{"formula": "PdMn", "sg": "Pm-3m", "case": "neutral vacancy on the manganese sublattice, 32-atom simulation cell", "xc": "LDA", "mean outward displacement of first-shell atoms from the defect site [angstrom]": -0.083, "maximum host-atom displacement Δr_max [angstrom]": 0.083}
{"formula": "TiMo3S8", "sg": "P-6m2", "case": "neutral Mo vacancy (site 1 of 2), 36-atom cell", "xc": "PBE+D3(BJ)", "mean outward displacement of first-shell atoms from the defect site [angstrom]": 0.053, "maximum host-atom displacement Δr_max [angstrom]": 0.102}
{"formula": "NbTaO₅", "sg": "P2/m", "case": "neutral vacancy on the tantalum sublattice, 28-atom simulation cell", "xc": "PBEsol", "mean outward displacement of first-shell atoms from the defect site [angstrom]": 0.144, "maximum host-atom displacement Δr_max [angstrom]": 0.635}
{"formula": "Zn₅MgO₆", "sg": "P3m1", "case": "neutral vacancy on the oxygen sublattice (site 4 of 6), 36-atom simulation cell", "xc": "PBE", "mean outward displacement of first-shell atoms from the defect site [angstrom]": -0.186, "maximum host-atom displacement Δr_max [angstrom]": 0.261}
{"formula": "InSb", "sg": "P3m1", "case": "neutral indium on the antimony site, 36-atom simulation cell", "xc": "PBE", "mean outward displacement of first-shell atoms from the defect site [angstrom]": -0.011, "maximum host-atom displacement Δr_max [angstrom]": 0.079}
{"formula": "Pd₂SrAsP", "sg": "I4mm", "case": "neutral vacancy on the phosphorus sublattice, 25-atom simulation cell", "xc": "r²SCAN", "mean outward displacement of first-shell atoms from the defect site [angstrom]": 0.398, "maximum host-atom displacement Δr_max [angstrom]": 0.512}
{"formula": "MoW₃S₇Se", "sg": "P3m1", "case": "neutral vacancy on the selenium sublattice, 48-atom simulation cell", "xc": "PBE+D3(BJ)", "mean outward displacement of first-shell atoms from the defect site [angstrom]": -0.066, "maximum host-atom displacement Δr_max [angstrom]": 0.082}
{"formula": "TaAlO₄", "sg": "P2/c", "case": "neutral tantalum on the aluminum site, 24-atom simulation cell", "xc": "PBEsol", "mean outward displacement of first-shell atoms from the defect site [angstrom]": 0.077, "maximum host-atom displacement Δr_max [angstrom]": 0.157}
{"formula": "ordered Sn₀.₁₂₅Ge₀.₆₂₅Si₀.₂₅", "sg": "P3m1", "case": "neutral vacancy on the germanium sublattice (site 2 of 5), 32-atom simulation cell", "xc": "PBE", "mean outward displacement of first-shell atoms from the defect site [angstrom]": 0.471, "maximum host-atom displacement Δr_max [angstrom]": 0.813}
{"formula": "Mo₂W₂Se₇Te", "sg": "Cm", "case": "neutral molybdenum on the selenium site (site 1 of 7), 24-atom simulation cell", "xc": "r²SCAN+rVV10", "mean outward displacement of first-shell atoms from the defect site [angstrom]": -0.072, "maximum host-atom displacement Δr_max [angstrom]": 0.180}
{"formula": "Ti₃CN₂", "sg": "P-3m1", "case": "neutral vacancy on the titanium sublattice (next to 3 C and 3 N), 24-atom simulation cell", "xc": "PBE", "mean outward displacement of first-shell atoms from the defect site [angstrom]": 0.069, "maximum host-atom displacement Δr_max [angstrom]": 0.096}
{"formula": "Mo₂W₂SeTe₇", "sg": "P3m1", "case": "neutral vacancy on the molybdenum sublattice (site 2 of 2), 36-atom simulation cell", "xc": "rev-vdW-DF2", "mean outward displacement of first-shell atoms from the defect site [angstrom]": -0.087, "maximum host-atom displacement Δr_max [angstrom]": 0.104}